Simulation summary

ordered Sn₀.₂Si₀.₈C in R3m by WC (remark: doubtful: it includes the strain energy of another functional's geometry) => formation energy 0.04 eV/atom
Na₂CoGeO₄ in Pmn2₁, spins ferromagnetic by GGA-PBEsol => formation energy -1.46 eV/atom
Mo₅RuAl₂ in P4̄m2 by SevenNet-0 (machine-learned potential) => formation energy -0.29 eV/atom
NbTa in Pm-3m by GGA-PBEsol => formation energy 0.00 eV/atom
CoCu in C2/m by r²SCAN (remark: doubtful: it includes the strain energy of another functional's geometry) => formation energy 0.12 eV/atom
germanium carbide in P6̄m2 by r2SCAN+rVV10 (remark: doubtful: it includes the strain energy of another functional's geometry) => formation energy 1.63 eV/atom
Zr₆Mn₇Ga₈Ge₈ in I4/mmm by GGA-PBE => formation energy -0.33 eV/atom
germanium antimonide in F4̄3m by r²SCAN (remark: doubtful: it includes the strain energy of another functional's geometry) => formation energy 0.36 eV/atom
ordered Hf₀.₅Ti₀.₅Fe₂ in P3̄m1 by GGA-PBE => formation energy -0.31 eV/atom
SnSi₆C₇ in R3m by PET-OMat-S (machine-learned potential) => formation energy -0.03 eV/atom
GeSn3S3Se5 in P3m1 by LDA (remark: doubtful: it includes the strain energy of another functional's geometry) => formation energy -0.30 eV/atom
ordered In₀.₈₇₅Ga₀.₁₂₅P₀.₇₅As₀.₂₅ in Pm by SCAN (remark: doubtful: it includes the strain energy of another functional's geometry) => formation energy -0.34 eV/atom